Calculations on the (211) surface of Nb4W5 in I4/mmm with r²SCAN yield a surface energy γ of 3.22 J m⁻².

With r²SCAN, we obtain for the (210) ZrRh2Cd surface in Fm-3m a surface energy γ of 1.96 J m⁻².

With r²SCAN, we obtain for the (0001) surface of L11 PtCu in R-3m a surface energy γ of 1.71 J m⁻².

With r²SCAN, we obtain for the (10-2) Ag5GeO4 surface in P21/c a surface energy γ of 0.55 J m⁻².

Calculations on the (11-20) surface of TiFe6Ge6 in P6/mmm with r²SCAN yield a surface energy γ of 1.58 J m⁻².

With r²SCAN, we obtain for the (2-1-16) Hf2Te3 surface in R-3 a surface energy γ of 0.56 J m⁻².

Calculations on the (010) CsAsSe2 surface in P21/c with r²SCAN yield a surface energy γ of 0.13 J m⁻².

With r²SCAN, we obtain for the (102) surface of KNaO in P4/nmm a surface energy γ of 0.46 J m⁻².

With r²SCAN, we obtain for the (10-12) CaAg2S2 surface in P-3m1 a surface energy γ of 0.50 J m⁻².

Calculations on the (112) RbAg3Cu4Al8Te16 surface in I-4 with r²SCAN yield a surface energy γ of 0.24 J m⁻².

With r²SCAN+rVV10, we obtain for the (311) BiOS surface in Cmce (remark: perhaps lowered by a distortion) a surface energy γ of 0.58 J m⁻².

With r²SCAN, we obtain for the (21-31) NbAs surface in P-6m2 a surface energy γ of 1.80 J m⁻².

Calculations on the (123) Co5Al6 surface in Immm (without spin polarization) with PBEsol yield a surface energy γ of 2.24 J m⁻².

With r²SCAN+rVV10, we obtain for the (310) SrGaAlTe4 surface in P4/nbm a surface energy γ of 0.43 J m⁻².

With r²SCAN, we obtain for the (101) surface of Ba5O4 in I4/m a surface energy γ of 0.35 J m⁻².

With r²SCAN+rVV10, we obtain for the (10-10) Na6ZnO4 surface in P63mc a surface energy γ of 0.63 J m⁻².

With r²SCAN, we obtain for the (20-1) Sc4CN surface in P2/m a surface energy γ of 1.82 J m⁻².

With r²SCAN, we obtain for the (103) NdCo9Ga4 surface in I4/mcm a surface energy γ of 1.80 J m⁻².

Calculations on the (0001) CaGaGeH surface in P3m1 with r²SCAN yield a surface energy γ of 0.66 J m⁻².

With r²SCAN, we obtain for the (100) Nb3V surface in Cmcm a surface energy γ of 2.19 J m⁻².

Calculations on the (40-1) surface of Pd16B3 in C2/c with r²SCAN yield a surface energy γ of 1.62 J m⁻².

Calculations on the (001) surface of Ti4N in C2/m with r²SCAN yield a surface energy γ of 2.13 J m⁻².

With r²SCAN, we obtain for the (110) RuIn2 surface in Fddd a surface energy γ of 1.12 J m⁻².

With r²SCAN, we obtain for the (010) HfSn7O16 surface in Immm a surface energy γ of 1.32 J m⁻².

With r²SCAN, we obtain for the (20-21) Zr2TlN surface in P63/mmc a surface energy γ of 1.48 J m⁻².

With r²SCAN, we obtain for the (11-26) CaTi4(PO4)6 surface in R-3 a surface energy γ of 1.04 J m⁻².

Calculations on the (01-18) Ti4CN3 surface in R-3m with r²SCAN+rVV10 yield a surface energy γ of 1.87 J m⁻².

Calculations on the (331) surface of Ni2ZrAl in Fm-3m (no spin) with r²SCAN yield a surface energy γ of 2.00 J m⁻².

With r²SCAN, we obtain for the (001) surface of In2AsSe in P4/mmm a surface energy γ of 0.37 J m⁻².

Calculations on the (001) HfNbSi surface in I4/mmm with r²SCAN yield a surface energy γ of 2.10 J m⁻².

With r²SCAN, we obtain for the (0001) La2N surface in R-3m a surface energy γ of 0.55 J m⁻².

With r²SCAN, we obtain for the (120) Y15WO18(O2)7 surface in Cm (remark: may be polar) a surface energy γ of 0.77 J m⁻².